Calculated properties

orthorhombic InRh₃Zr₃ (Cmcm); r2SCAN meta-GGA; volume: 19 Å³ per atom
BaRh2Ga3 (Cmcm), (100) surface; r2SCAN meta-GGA; surface energy: 0.9 J/m²
monoclinic GeBr₂F₂ (C2/c); AMSET without the carriers' screening of phonons (r²SCAN's bands fitted to HSE06's, with spin-orbit coupling); mobility of holes at 900 K by AMSET: 0.0 cm²/(V s); peak power factor with holes at 900 K by AMSET: 1.1 μW/(cm K²); Seebeck coefficient with 10¹⁹ holes per cm³ at 900 K by AMSET: 636 μV/K; peak figure of merit with holes at 900 K for an assumed lattice: 0.10; mobility of holes at 900 K by AMSET along the second-best axis: 0.0 cm²/(V s); rate at which polar phonons scatter holes in the pure crystal at 900 K: 1117.3 per ps
(102) tetragonal Zn₂HgMgSe₄ surface (I4̄2m); r²SCAN+rVV10; ionization potential: 6.0 eV
monoclinic Pd₅Fe₂ (C2/c); r2SCAN meta-GGA; bulk modulus: 174 GPa
Sc2VRh5B2 (P4/mbm); r2SCAN meta-GGA; volume: 13 Å³ per atom
Na2WO4 (Fd-3m); r2SCAN meta-GGA; computed band gap: 5.7 eV
double perovskite IrCaBa₂O₆; time-dependent LDA; main peak of electron energy loss by TDDFT: 26.4 eV